We ran r2SCAN meta-GGA on tungsten on a lattice site in diamond cubic elemental silicon (Fd-3m) (charge -1, 1 unpaired electron) and found that its W displacement from the ideal lattice site is 0.00 Å.